Computed values

CsAgF2 [P4/mmm]; r2SCAN; atomic volume: 24.7 Å³/atom
EuAu2 [Imma]; r2SCAN; net magnetic moment μ: 2.35 μB per atom
Au3InSe4 [Ibam]; r²SCAN+rVV10; atomic volume: 26.4 Å³/atom
Si2SeS3 [C2]; r2SCAN; electronic contribution to the dielectric constant from r2SCAN: 5.07